First-principles data

At the PBEsol level, a neutral N interstitial defect in Ta3TiC2Sn2 [P3m1] (32-atom supercell, referenced to the pure elements) shows a ΔE_f of 1.08 eV.
At the PET-OMat-S (machine-learned potential) level, a neutral Sc monovacancy in ordered In0.5Sc0.5N [Pmc2_1] (32-atom supercell, referenced to the pure elements) shows a ΔE_f of 9.85 eV.
At the PBEsol level, a neutral O interstitial defect in Co2Ni3Al2 [C2/m] (28-atom supercell, referenced to the pure elements) shows a ΔE_f of -0.22 eV.
According to PET-MAD-S 1.6+D3(BJ) (machine-learned potential), a neutral Ag monovacancy in silver cadmium iodide (Ag2CdI4) [I-42m] (35-atom supercell, referenced to the pure elements) has a ΔE_f of 0.28 eV.
At the BLYP level, a neutral Cs monovacancy (4-fold site) in Cs4ZnAs2 [R-3m] (28-atom supercell, referenced to the pure elements) (remark: doubtful: it includes the strain energy of another functional's geometry) shows a ΔE_f of 1.08 eV.
At the optB88-vdW level, a neutral Sc-on-Zn antisite (next to 8 Sc, 3 Si and 3 Zn) in Sc4Zn3Si [R-3m] (32-atom cell, from the pure elements) (remark: doubtful: it includes the strain energy of another functional's geometry) shows a ΔE_f of 1.32 eV.
At the r2SCAN level, a neutral Ti monovacancy in Ti6CN [P-31c] (48-atom supercell, referenced to the pure elements) shows a ΔE_f of 3.87 eV.
According to PBEsol, a neutral Ta-on-Pt antisite (site 1 of 4) in Ta2Pt9Ni [P4/mmm] (24-atom cell, from the pure elements) has a ΔE_f of -1.63 eV.
At the MS0 level, a neutral He interstitial in TlAu3O6 [C2/m] (30-atom cell, from the pure elements) (remark: doubtful: it includes the strain energy of another functional's geometry) shows a ΔE_f of 0.54 eV.
According to PET-OMAD-S (machine-learned potential), a neutral Au monovacancy (4-fold site) in Sr2Au3Al4Sb [P-4m2] (30-atom supercell, referenced to the pure elements) has a ΔE_f of 1.02 eV.
At the optB88-vdW level, a neutral Se monovacancy (next to 1 Hg and 3 Zn) in ordered Hg0.5Zn0.5Se [Pmn2_1] (32-atom supercell, referenced to the pure elements) (remark: doubtful: it includes the strain energy of another functional's geometry) shows a ΔE_f of 1.57 eV.
At the r2SCAN level, a neutral Se-on-S antisite in Pb8S3SeTe4 [R-3m] (32-atom cell, from the pure elements) shows a ΔE_f of -0.03 eV.
According to PBEsol, a neutral C monovacancy in Zr4InC2S [P-6m2] (32-atom supercell, referenced to the pure elements) has a ΔE_f of 3.22 eV.
At the PET-OMat-S (machine-learned potential) level, a neutral Ir monovacancy (next to 4 Cu and 8 Ir) in Ir3Cu [C2/m] (36-atom supercell, Ir-rich conditions) shows a ΔE_f of 1.55 eV.
According to BEEF-vdW, a neutral O monovacancy (site 1 of 3) in zinc oxide (ZnO) [R3m] (24-atom supercell, O-rich conditions) (remark: doubtful: it includes the strain energy of another functional's geometry) has a ΔE_f of 3.46 eV.
At the r2SCAN level, a neutral Y monovacancy in Mg3Y3PtCuAl [P3] (27-atom supercell, referenced to the pure elements) shows a ΔE_f of 3.03 eV.
According to PET-MAD-S 1.6 (machine-learned potential), a neutral Hf monovacancy (site 4 of 6) in Hf6TiC5N2 [Cm] (42-atom supercell, referenced to the pure elements) has a ΔE_f of 8.32 eV.
At the r²SCAN+rVV10 level, a neutral Li interstitial in Ge5Si2C [Cm] (32-atom cell, from the pure elements) (remark: doubtful: it includes the strain energy of another functional's geometry) shows a ΔE_f of 0.05 eV.
At the r2SCAN level, a neutral W monovacancy (site 2 of 2) in W3Pt11 [Pm] (28-atom supercell, Pt-rich conditions) shows a ΔE_f of 0.89 eV.
According to AM05, neutral antisite As on the Al sublattice (site 4 of 7) in Al7P6As [R3m] (56-atom supercell, referenced to the pure elements) (remark: doubtful: it includes the strain energy of another functional's geometry) has a ΔE_f of 2.43 eV.
At the PBEsol level, a neutral F interstitial defect in SnSi11 [C222] (24-atom supercell, Sn-rich conditions) shows a ΔE_f of -1.82 eV.
According to r2SCAN, a neutral Cd monovacancy (site 2 of 2) in ordered Cd0.75Zn0.25O [Cmmm] (32-atom supercell, referenced to the pure elements) has a ΔE_f of 4.36 eV.
At the OFR2 level, a neutral Pd vacancy (site 4 of 4) in Ta2Pd9Au [P4/mmm] (24-atom cell, from the pure elements) (remark: doubtful: it includes the strain energy of another functional's geometry) shows a ΔE_f of 2.10 eV.
According to PBEsol, a neutral Nb monovacancy in Ta4Nb2C3 [P31m] (27-atom supercell, referenced to the pure elements) has a ΔE_f of 5.17 eV.